Computed values

formula; system; functional; remark; σ11 for bulk material strained to match the film (axis 1 along the 4.89 Å in-plane cell edge, tension positive) [GPa]; tension-positive in-plane stress of the strain-matched bulk at right angles to the 4.89 Å cell edge [GPa]; absolute in-plane shear stress of the equally strained bulk along the 4.89 Å lattice vector [GPa]; longitudinal surface stress along the 4.89 Å edge of the surface cell (negative if compressive) [N/m]; surface stress perpendicular to the 4.89 Å cell edge (tensile positive) [N/m]; abs. shear surface stress (along the 4.89 Å cell axis) [N/m]
a free-standing (010) film of 6 cation layers cut from polar orthorhombic (Pca21) HfO2; polar axis c, at -3% biaxial strain, bare; r2SCAN+rVV10; not checked against measurements; -13.20; -14.33; 0.01; 3.95; 5.20; 0.01